DFT results

With DFT (r2SCAN), we obtain for ordered Cs₀.₅Rb₀.₅TlF₂ (space group P2/m, no. 10) a m*h,b of 2.1 mₑ, a hole mass along an axis tilted 2° from [10−1] of 3.2 mₑ and a hole mass along an axis tilted 2° from [101] of 9.0 mₑ.

With r2SCAN+U, we obtain for PbZnMnF₆ (space group P-31c, no. 163) an effective mass of holes in the a–b plane of 4.0 mₑ and a mh* (∥ c) of 4.2 mₑ.

With r2SCAN+rVV10, we obtain for Cs₄AgAuBr₂ (space group I4/mmm, no. 139) an effective mass of holes in the a–b plane of 0.48 mₑ and a mh* (∥ c) of 2.5 mₑ.

With r2SCAN+rVV10, we obtain for C₁₂H₁₆Cl₂MnN₂O₃ (space group P-1, no. 2) an a-axis hole effective mass of 9.6 mₑ.